First-principles data

## OH-terminated m-HfO2(-111) (terminal OH: 2.3 nm⁻², bridging OH: 2.3 nm⁻²), surface O atom (bonded to 2 H and Hf; donating 2 H bonds to O; 0.1 Å above the adsorbate-free surface's top heavy atom) beside reacted acetylacetone (enol) (split into C5H7O2 (on Hf) and H (on O)), coverage 0.76 × 10¹⁴ cm⁻²
r²SCAN+rVV10 results
remark: other products may be lower
bonded O–H distance: 0.99 Å
bonded O–Hf distance: 2.27 Å
H···O length of the shortest donated hydrogen bond: 1.72 Å

## amorphous SiO2 surface at a coverage of 4.1 OH per nm², surface O atom (bonded to H and Si, and to Hf of the adsorbate; donating an H bond to O; 1.2 Å below the adsorbate-free surface's top heavy atom; one of 2 alike) beside intact adsorbed HfBr4, coverage 0.69 × 10¹⁴ cm⁻²
r²SCAN+rVV10 results
remark: one small patch, and a learned potential made the glass; the surface is metastable, as it has a lower form
bonded O–H distance: 0.98 Å
bonded O–Si distance: 1.67 Å
O–Hf(ads) bond length: 2.32 Å
H···O distance of the donated hydrogen bond: 1.99 Å

## hydroxyl-terminated α-Al2O3(0001) at a bridging OH coverage of 15.3 nm⁻², surface O atom (bonded to H and 2 Al, and to Zr of the adsorbate; donating 2 H bonds to O; 0.1 Å above the adsorbate-free surface's top heavy atom; one of 2 alike) beside the adsorbed product of the step O-H* + ZrCp(NMe2)3 → O-Zr(C5H5)(NMe2)2* + HNMe2, coverage 0.73 × 10¹⁴ cm⁻²
r²SCAN+rVV10 results
remark: the product may have lower forms
bonded O–H distance: 0.98 Å
minimum bond distance r_min(O–Al): 1.85 Å
largest bond length d(O–Al): 2.06 Å
O–Zr(ads) bond length: 2.38 Å
H···O length of the shortest donated hydrogen bond: 2.00 Å